Task: estimate the r2SCAN on HSE06 geometries result for a nearest-neighbor In_Ga–Ca_Ga pair in GaN (charge +1, spin 1, about Cs symmetry, nucleus: Ga with 4 N at 1.92 to 1.96 Å, 1.96 Å from the atom with the most spin, mean of 2 alike).
Answer: ⁶⁹Ga quadrupole coupling constant 16.7 MHz and spin density integrated over the atom's Voronoi cell -0.007 electrons

Task: estimate the r2SCAN on HSE06 geometries result for a nearest-neighbor O_i–P_C pair in 4H-SiC (4H polytype, charge 0, spin 1/2, on the quasi-cubic site of C, about C1 symmetry, nucleus: Si with 4 C at 1.91 to 1.93 Å, 3.18 Å from the atom with the most spin) (remark: this charge is never the stable one; probably depends on the cell's size; sensitive to the k-mesh).
Answer: spin density integrated over the atom's Voronoi cell 0.011 electrons

Q: What does r2SCAN + transition-state theory give for an interstitial H2 molecule in amorphous In-Ga-Zn oxide (In:Ga:Zn = 4:2:3) (averaged over sites lining the voids) (remark: a learned potential made the glass; not checked against measurements)?
A: The log10 of the hop frequency (s⁻¹) of H2 over its lowest migration barrier at 100 °C, q = 0 is -5.7, the log10 of the hop frequency (s⁻¹) of H2 over its lowest migration barrier at 250 °C, q = 0 is -0.5 and the log10 of the hop frequency (s⁻¹) of H2 over its lowest migration barrier at 400 °C, q = 0 is 2.4.

Q: What does r2SCAN+rVV10 give for the reaction P=O + H2 → P(H)-OH of one molecule with one P=O bond in phosphosilicate glass with one P to eight Si (modelled as Si32P4O74) (at one 1.45 Å bond picked as typical, with the attacked P bonded to O at 1.45, O at 1.57, O at 1.57 and O at 1.58 Å, and the double bond's O to 1 P) (remark: this method missed its lab check on reaction energies; the glass is a bond-switching model)?
A: The reaction energy relative to the gas-phase molecule and the pristine glass (negative = exothermic) is 0.77 eV.

Task: estimate the result of a mean-field microkinetic model on optB88-vdW//rev-vdW-DF2 (worse than guessing on published processes) for thermal ALD of CoSi2 on Co/Si-terminated CoSi2(110) from Co(acac)3, then SiH3N(CH3)2 (doses: 10 Pa for 2 s then 100 Pa for 10 s, with 5 s purges, acac: acetylacetonate) (remark: this model missed its lab check; the model has no sink for the precursor's carbon, so any that stays limits growth; no growth of CoSi2, with solid C favoured; that may be false, as this functional puts deposition too far uphill).
Answer: net number of Co atoms deposited per unit area per cycle at 400 °C 0.00 atoms/nm² and net number of Si atoms deposited per unit area per cycle at 400 °C 0.00 atoms/nm²

Q: What does PBEsol on HSE06 geometries give for an O vacancy with 2 N in place of 2 O beside it (charge +5; spin moment 1 μB; 0.9 Å into the amorphous Al2O3 from the interface; nearest its centre are N at 0.3 Å, N at 1.1 Å and Zn at 2.2 Å) in a stack of amorphous Al2O3 on amorphous InGaZn4O7 (remark: atoms' shifts narrowly missed their lab check; one small model of the interface; includes a wider rearrangement of the stack; atoms move off their sites)?
A: The Zn 2p ΔBE due to the defect (initial state, single atom, r = 2.2 Å from the defect centre) is 1.65 eV, the O 1s ΔBE due to the defect (initial state, single atom, r = 2.8 Å from the defect centre) is 1.63 eV, the Al 2p ΔBE due to the defect (initial state, single atom, r = 2.9 Å from the defect centre) is 1.94 eV, the O 1s ΔBE due to the defect (initial state, single atom, r = 2.9 Å from the defect centre) is 0.99 eV, the initial-state Al 2p core-level shift (CLS) in binding energy due to the defect for a single atom at 3.0 Å from its centre (lower in value of 2 inequivalent sites there) is 1.03 eV and the defect-induced Al 2p BE shift without final-state effects (one atom 3.0 Å from the defect center, higher signed value of the 2 site types there) is 1.98 eV.

Q: What does DD-PBE0 + transition-state theory with r2SCAN prefactors give for interstitial O in amorphous In-Ga oxide (In:Ga = 1:2) (mean over sites) (remark: a learned potential made the glass; not checked against measurements; it may sooner change its charge at some sites; a lower hop is often missed)?
A: The log10 of the excess O²⁻ hopping rate in s⁻¹ over the lowest barrier, charge state -2, at 100 °C is -1.3, the log10 of the excess O²⁻ hopping rate in s⁻¹ over the lowest barrier, charge state -2, at 250 °C is 2.9 and the log10 of the excess O²⁻ hopping rate in s⁻¹ over the lowest barrier, charge state -2, at 400 °C is 5.2.

Q: What does PBE0-D3(BJ) on r2SCAN+rVV10 geometries give for the reaction P-O + CH3OH → P-OCH3 + H-O of one molecule with one P-O bond in BPSG (Si28B6P4O75 model, Si:B:P = 14:3:2) (one bond selected for low product energy, r = 1.57 Å, CN(attacked P) = 4 O, CN(leaving O) = 1 P + 1 Si, angle at the leaving atom 151°) (remark: the glass is a bond-switching model; the highest of 2 saddles; the H passes by way of another atom; a higher saddle may lie on the way)?
A: The calculated supercell bandgap at the Γ point in the transition state is 6.66 eV.

Task: estimate the HSE06 ΔSCF on r2SCAN+rVV10 geometries result for an N atom (in C11H24N3Zr; bonded to 2 C and Zr; accepting an H bond from O; one of 2 alike) of reacted ZrCp(NMe2)3 (turned into C11H24N3Zr (with H from the slab, on O)) on SiO2(101) (α-cristobalite, single SiOH: 4.9 nm⁻²) (at a coverage of 0.61/nm²) (remark: not checked against measurements; other products may be lower).
Answer: nitrogen 1s core-level binding-energy shift relative to gas-phase CpZr(NMe2)3 N bonded to 2 C and Zr, averaged over 3 atoms 0.28 eV

Q: What does harmonic transition-state theory on optB88-vdW//rev-vdW-DF2 give for the reaction SiHCl3* → SiCl3* + H* on Si-terminated TaSi2(10-12) precovered with 7.9 CH3O per nm² (1.53 nm² cell) (remark: the same calculation in rev-vdW-DF2 missed its lab check on clean surfaces' barriers; the layer has a lower arrangement that the search missed; the surface itself rearranges; counts from the reactant's rearranged layer; the search may have missed a lower arrangement of the layer; may include a further rebuilding of the surface; the barrier may be too low, as DFT didn't follow the whole path; may be too fast, as any rise to the separated fragments isn't counted)?
A: The log10 of the probability of reaction per impinging gas molecule at 300 °C, provided the layer does not block it is -1.7.

Task: estimate the HSE06 on r2SCAN geometries result for an O atom (bonded to 3 Ga at 1.88 to 1.91 Å) (the higher in coupling of 2 such) in amorphous indium-gallium oxide (1:5 In:Ga) (pristine, quenched model 5) (remark: such values missed their lab check; a learned potential made the glass).
Answer: C_Q(¹⁷O) 6.69 MHz

Q: What does DD-r2SCAN give for N on O's site in rutile GeO2 (P42/mnm) (net spin 1 μB at charge +4 and 0 μB at charge +3, in a metastable form at charge +3) (remark: it has rearranged away from the named sites; the same atoms are lower as another defect; one charge is never the lowest (negative U); such values missed their lab check)?
A: The emission bandwidth at 0 K for electron capture by a center of charge +4 is 0.75 eV.

Q: What does ωB97M-V/C-PCM//B3LYP-D4 give for the aqueous cleavage of the Si-C bond of SiF3-CH2F (a cluster model of a low-k film, as made or after a plasma) by F⁻ (3 further explicit waters, etchant at 1 mol/L, associative path) (remark: this method missed its lab check; the change with temperature is unreliable)?
A: The lg(k/s⁻¹) per bond from Eyring theory at 80 °C and c(etchant) = 1 mol/L is -4.3.

Task: estimate the r2SCAN meta-GGA result for the recoil ejection of N from the surface of rearranged amorphous Si3N4 with NH2 and NH groups (N atom 2.80 Å below the topmost atom, with 3 N-Si bonds to the surface, recoil along the outward surface normal, 1.16 nm² cell, 0 K) (remark: not checked against measurements; a learned potential made the glass).
Answer: E_removal (neutral N to infinite separation, unrelaxed) 9.74 eV

Task: estimate the ωB97M-V//ωB97X-D3(BJ) result for the reactant complex of the gas-phase insertion RhCl(PF3)2 + SiCl2 → Rh(SiCl3)(PF3)2 (singlet) (remark: not checked against measurements).
Answer: enthalpy change from the free reactants at 298 K -137.4 kJ mol⁻¹

Task: estimate the r2SCAN+rVV10 result for a surface W atom (bonded to 10 W, and to Si and Cl of the adsorbate; 0.1 Å above the adsorbate-free surface's top heavy atom) beside reacted SiH3Cl (split into SiH3 (on W) and Cl (on W)) on bare W(110) surface (at a coverage of 0.88/nm²) (remark: other products may be lower).
Answer: smallest bond length d(W–W) 2.72 Å, d_max(W–W) 3.24 Å, distance from surface W to the bonded Si atom of the adsorbate 2.51 Å and distance from surface W to the bonded Cl atom of the adsorbate 2.60 Å